DFT results

When elpasolite-type Cs2AgInF6 is calculated with r2SCAN+D3(BJ)+SOC, the conduction-band effective mass is 0.45 m_e.